Q: What does r2SCAN+rVV10 give for C10H15N3OS [P-1, No. 2]?
A: The effective electron mass at 4° to the [101] direction is 2.8 m_0, the effective electron mass at 21° to the [10−1] direction is 7.6 m_0 and the conduction-band effective mass 4° off the ac-plane normal is 31 m_0.

Q: What does r2SCAN+rVV10 give for C10H12AgF3N2O2 [P-1]?
A: The effective electron mass at 6° to the [1−10] direction is 6.4 m_0, the conduction-band effective mass along the [110] axis is 14 m_0 and the effective mass of electrons at an angle of 5° to the normal of the ab plane is 32 m_0.

Q: What does r2SCAN+rVV10 give for C12H11ClO4S [P-1, No. 2]?
A: The effective electron mass at 25° to the [10−1] direction is 2.3 m_0, the effective electron mass at 13° to the [101] direction is 3.1 m_0 and the conduction-band effective mass 10° off the ac-plane normal is 5.1 m_0.

Q: What does r2SCAN+rVV10 give for Na3AlBr6 [Cmc21]?
A: The electron effective mass along the c axis is 0.37 m_0, the a-axis electron effective mass is 0.41 m_0 and the electron m* (∥ b) is 0.43 m_0.